Task: estimate the r2SCAN meta-GGA result for Ru diffusion along the Σ9 (221)[1-10] symmetric tilt grain boundary in fcc Rh (remark: this method missed its lab check).
Answer: vacancy-mediated migration barrier of substitutional Ru on Rh sites along [1-10], as an Ru–vacancy pair 1.01 eV, vacancy-mediated migration barrier of substitutional Ru on Rh sites along [11-4], as an Ru–vacancy pair 1.01 eV, Em(Ru_i) along [1-10], interstitial or interstitialcy 1.01 eV and Em(Ru_i) along [11-4], interstitial or interstitialcy 1.35 eV